DFT results

## HfSc$_{2}$Zn$_{6}$Zr$_{3}$ (space group I4mm), +1% (001) biaxial strain
PET-OMat-S (machine-learned potential) results
strain energy E$_{s}$: 0.837 meV per atom
average in-plane stress (tensile positive): 0.737 GPa

## α2-AlTi$_{3}$, +1% (11$\bar{2}$0) biaxial strain
EAM (force field) results
strain energy E$_{s}$: 2.350 meV per atom
average in-plane stress (tensile positive): 2.167 GPa

## Ge$_{5}$Si$_{5}$Sn$_{4}$ (space group R3m), +2% (0001) biaxial strain
vdW-DF2 results
strain energy E$_{s}$: 6.943 meV per atom
average in-plane stress (tensile positive): 1.972 GPa

## Be$_{3}$S$_{4}$Te$_{2}$Zn$_{3}$ (space group P3m1), +0.75% (0001) biaxial strain
DFT (PBEsol) results
strain energy E$_{s}$: 0.965 meV per atom
average in-plane stress (tensile positive): 1.166 GPa

## Al$_{3}$Ga$_{2}$InN$_{6}$ (space group P3m1), ε$_{biax}$ = -2.25% in the (0001) plane, all other strains zero
DFT (PBEsol) results
strain energy E$_{s}$: 17.35 meV per atom
average in-plane stress (tensile positive): -10.99 GPa

## antiperovskite Ba$_{3}$OSn (space group Pm$\bar{3}$m), +1.5% (001) biaxial strain
r2SCAN+SOC results
strain energy E$_{s}$: 3.669 meV per atom
average in-plane stress (tensile positive): 1.167 GPa

## Se$_{8}$Sn$_{2}$TiW (space group C2/m), -0.5% (001) biaxial strain
MACE-MPA-0 (machine-learned potential) results
strain energy E$_{s}$: 0.236 meV per atom
average in-plane stress (tensile positive): -0.287 GPa

## Ca$_{2}$O$_{8}$SeW (space group P2/c), +0.75% uniaxial strain parallel to [100]
PET-OMAD-S+D3(BJ) (machine-learned potential) results
strain energy E$_{s}$: 0.190 meV per atom
σ (uniaxial, tension positive): 0.666 GPa

## Cd5ZnS3Se3 (space group P3m1), -0.75% biaxial strain in the (10-10) plane
Stillinger-Weber (force field) results
strain energy E$_{s}$: 1.111 meV per atom
average in-plane stress (tensile positive): -0.944 GPa

## Hg$_{3}$Se$_{4}$Te$_{2}$Zn$_{3}$ (space group Cm), -0.8% (100) biaxial strain
SG4 results
strain energy E$_{s}$: 0.817 meV per atom
average in-plane stress (tensile positive): -0.537 GPa

## BaLa$_{2}$O$_{4}$ (space group Cmcm), +1.5% uniaxial strain parallel to [100]
PET-MAD-S 1.6 (machine-learned potential) results
strain energy E$_{s}$: 2.052 meV per atom
σ (uniaxial, tension positive): 2.338 GPa

## MnO$_{3}$Zr (space group R3c), +0.75% (0001) biaxial strain
rigid-ion Morse (force field) results
strain energy E$_{s}$: 1.130 meV per atom
average in-plane stress (tensile positive): 1.952 GPa

## Fe4CoNi3 (space group P4mm), +1% biaxial strain in the (100) plane
MEAM (force field) results
strain energy E$_{s}$: 2.387 meV per atom
average in-plane stress (tensile positive): 3.307 GPa

## AuBiTe (space group C2/c), +1.6% biaxial strain in the (001) plane
r2SCAN meta-GGA results
strain energy E$_{s}$: 3.154 meV per atom
average in-plane stress (tensile positive): 1.021 GPa

## InPtU (space group P$\bar{6}$2m), ε$_{biax}$ = +4.5% in the (10$\bar{1}$0) plane, all other strains zero
SevenNet-l3i5 (machine-learned potential) results
strain energy E$_{s}$: 61.62 meV per atom
average in-plane stress (tensile positive): 8.613 GPa

## MoPt$_{3}$ (space group Pm$\bar{3}$m), -0.75% (001) biaxial strain
HSE06 hybrid DFT results
remark: doubtful
strain energy E$_{s}$: 1.554 meV per atom
average in-plane stress (tensile positive): -2.440 GPa